harmonic transition-state theory on rev-vdW-DF2 predicts that the Langmuir–Hinshelwood step Si2H6* + F* → SiH3SiH2* + HF* on the Si-terminated (10-11) plane of hexagonal-phase MoSi2 (remark: this method missed its lab check on barriers; a bond is so stretched that an adsorbate may be little more than its pieces) has a log10 kb (s⁻¹ per site, unit coverages) at 300 °C of 2.1.
harmonic transition-state theory on optB88-vdW//rev-vdW-DF2 predicts that the Mo(CH3)F5* fragmentation step giving MoF5* + CH3* on an Mo(110) slab (remark: the same calculation in rev-vdW-DF2 missed its lab check on barriers; no saddle, as the path falls straight to the products; a reactant or product has no intact minimum; further bonds break past the saddle) has a log10 kb (s⁻¹ per site, unit coverages) at 300 °C of -1.0.
harmonic transition-state theory on r²SCAN+rVV10//rev-vdW-DF2 gives the reaction Ru(EtCp)(dmpd)* + O* → Ru(CH3C(CH)CHC(CH2)CH3)(EtCp)* + OH* on Ru(0001) (dmpd: 2,4-dimethylpentadienyl) (remark: the same calculation in rev-vdW-DF2 missed its lab check on barriers) a log10 kb (s⁻¹ per site, unit coverages) at 300 °C of -16.7.
harmonic transition-state theory on RPBE//rev-vdW-DF2 gives the splitting of surface-bound HCN into surface-bound CH and one nitrogen adatom on the silicon/titanium-terminated (131) face of C54 TiSi2 (a-axis shortest, c-axis longest) a log10 kb (s⁻¹ per site, unit coverages) at 300 °C of -2.1 and a log10 of the reactive uptake coefficient per gas-surface collision at T = 300 °C of 0.0.